Simulation summary

With r2SCAN+U, we obtain for Ac2ZnCrO6 (P4/mmm) a field gradient Vzz (Zn) of -6.20 ×10²¹ V/m², a field gradient's asymmetry (Zn) of 0.00, a quadrupole coupling size (Zn) of 18.3 MHz, a highest NQR line (Zn) of 5.48 MHz, a field gradient Vzz (Cr) of -4.36 ×10²¹ V/m² and a field gradient's asymmetry (Cr) of 0.00.
Calculations on BaAg (Cmcm) with r2SCAN yield a mean Bader charge (Ba) of 1.11 e and a mean Bader charge (Ag) of -1.11 e.
With r2SCAN, we obtain for UMo13P9 (P-6m2) a resistivity times mean free path along worst axis of 48.2 ×10⁻¹⁶ Ω m² and a spin polarisation of current of -9 %.
With r2SCAN, we obtain for TaPdAu4 (C2/m) a quadrupole coupling size (Pd) of 90.4 MHz and a highest NQR line (Pd) of 25.0 MHz.
Calculations on CrMoSe4 (P-6m2) with r2SCAN+rVV10 yield a shear modulus of 27.7 GPa, a Young's modulus of 68.7 GPa, a Poisson ratio of 0.24, a density of 6.28 g/cm³, a hydrostatic bulk modulus of 35.4 GPa and a universal anisotropy index of 3.8.
With r2SCAN, we obtain for BaZnF4 (barium zinc fluoride) (Cmc21) a mean Bader charge (Ba) of 1.74 e, a mean Bader charge (Zn) of 1.50 e and a mean Bader charge (F) of -0.81 e.
Calculations on Pd2Ag3Au6 (C2/m) with r2SCAN yield a states at the Fermi level of 0.31 per eV per atom.
Calculations on Pd2PtIn (Pmmn) with r2SCAN yield an interband ε2 (3 eV) of 10 and an interband ε2 (5 eV) of 5.7.
With r2SCAN+rVV10, we obtain for Rb2Hg2ThI6 (C2/m) an energy above hull of 115 meV/atom, a cohesive energy of 2.84 eV/atom, a density of 5.11 g/cm³ and a formation energy with spin-orbit coupling of -1.156 eV/atom.
Calculations on Y3AgAl8 (R3m) with r2SCAN yield a resistivity times mean free path along worst axis of 30.3 ×10⁻¹⁶ Ω m².
With HSE06, we obtain for Cs2TmLuS4 (P-3m1) (remark: 4f levels left out) a calculated least direct gap of 3.87 eV.
Calculations on CuAg5 (C2/m) with r2SCAN yield a resistivity times mean free path along worst axis of 9.19 ×10⁻¹⁶ Ω m².